Computed values

According to r²SCAN, LaMgB (space group Cmcm) has a density of electronic states at ε_F of 0.55 per eV per atom.